First-principles data

LaPb₃(111)/PtTe(0001) stack / r²SCAN+rVV10 / work of separation 0.913 J/m² / shortest distance across 3.21 Å / contact potential -1.09 eV
P21/m PbTi3O7(100) on R3m GeTe(11-20) / r²SCAN+rVV10 / work of separation 0.617 J/m² / shortest distance across 1.83 Å / interface dipole -1.80 eV
MgO(100)/AlGaAs₂(100) [zincblende (110)] stack / r²SCAN+rVV10 / work of separation 0.535 J/m² / shortest distance across 1.88 Å / interface dipole -2.32 eV
Pmc21 AlGaN2(010) [wurtzite (10-10)] on Fm-3m PbSe(100) / r²SCAN+rVV10 / work of separation 0.865 J/m² / shortest distance across 2.43 Å / interface dipole 0.600 eV
LaCuOS(102)/TlBr(110) interface, lattice match 2 / r²SCAN+rVV10 with HSE06 band edges / valence offset (film less substrate) 1.29 eV / conduction offset (film less substrate) 2.30 eV
Ag₂SiS₃(001)/CaO(100) stack / r²SCAN+rVV10 / work of separation 0.586 J/m² / shortest distance across 2.26 Å / interface dipole 1.10 eV
monolayer GaSe on Au(100) / r²SCAN+rVV10 with HSE06 band edges (remark: this method failed a lab check: a barrier's change between two contacts, against spectra) / electron barrier 0.979 eV / hole barrier 2.01 eV
GaSb/InAsSb (Sb fraction 0.375) heterojunction, pseudomorphic on GaSb(001) / HSE06+SOC (remark: a layer has next to no gap) / electron barrier from the first layer into the second -0.734 eV / hole barrier from the first layer into the second 0.167 eV / theoretical first layer's gap 0.589 eV / theoretical second layer's gap 0.0221 eV
Fm-3m Al(100) on Fm-3m LaSe(100) / r²SCAN+rVV10 / work of separation 1.30 J/m² / shortest distance across 3.17 Å / contact potential 2.04 eV
NbRh₃(111)/Sm(0001) stack / r²SCAN+rVV10 / work of separation 3.85 J/m² / shortest distance across 2.63 Å / contact potential 1.59 eV
In(101)/CuAl₂(101) stack, lattice match 2 / r²SCAN+rVV10 / work of separation 1.44 J/m² / shortest distance across 2.68 Å / contact potential -0.763 eV
InOCl on ZrSeS / r²SCAN+rVV10 / binding energy 10.0 meV/Å² / spacing 3.31 Å / interface dipole -0.0370 eV
fluorite-type CoSi₂ (space group Fm-3m) / DFT (r2SCAN) / density 5.09 g/cm³ / energy above competing phases -82 meV/atom / cohesive energy 5.09 eV/atom / states at Fermi level 0.32 per eV per atom; vs observed: density = 4.9 g/cm³ (cubic, 298 K), cohesive energy = 341.1 kcal/mol, or 4.931 eV per atom (latent heat of sublimation)
Sb₂Te₃(0001)/HfS₃(001) stack / r²SCAN+rVV10 / work of separation 0.312 J/m² / shortest distance across 3.74 Å / interface dipole -0.248 eV
GaS(0001)/ZnO(10-10) stack / r²SCAN+rVV10 / work of separation 0.416 J/m² / shortest distance across 3.05 Å / interface dipole -0.330 eV
ScNbO₄(010)/Na₂PtO₂(011) stack / r²SCAN+rVV10 / work of separation 1.14 J/m² / shortest distance across 2.13 Å / interface dipole 2.21 eV
Fm-3m Mg2Si(111) on P-3m1 La2O3(01-11), fit 2 / r²SCAN+rVV10 / work of separation 0.963 J/m² / shortest distance across 1.99 Å / interface dipole 1.34 eV
BaPdS₂(010)/hexagonal BN(0001) stack / r²SCAN+rVV10 / work of separation 0.360 J/m² / shortest distance across 3.15 Å / interface dipole 0.167 eV
Mg2ZnO3 (space group Immm) / hybrid DFT (HSE06) / theoretical band gap 4.78 eV
NbSe₂(0001)/SiO₂(110) (I-42d) stack / r²SCAN+rVV10 (remark: this method failed a lab check: work of separation) / work of separation 0.537 J/m²
NiS(10-11)/CaGa₂As₂(10-14) stack / r²SCAN+rVV10 / shortest distance across 2.30 Å / interface dipole 1.56 eV
Al(111)/Ni(111) stack / r²SCAN+rVV10 / work of separation 4.01 J/m² / shortest distance across 2.24 Å / contact potential -0.855 eV
Ru₂Si(010)/AlSb(110) stack / r²SCAN+rVV10 (remark: this method failed a lab check: work of separation) / work of separation 2.58 J/m²
InAlN (In fraction 0.1875)/GaN heterojunction, pseudomorphic on In₀.₁₈₇₅Al₀.₈₁₂₅N(0001) / HSE06+SOC / electron barrier from the first layer into the second -0.315 eV / theoretical first layer's gap 3.67 eV / theoretical second layer's gap 3.22 eV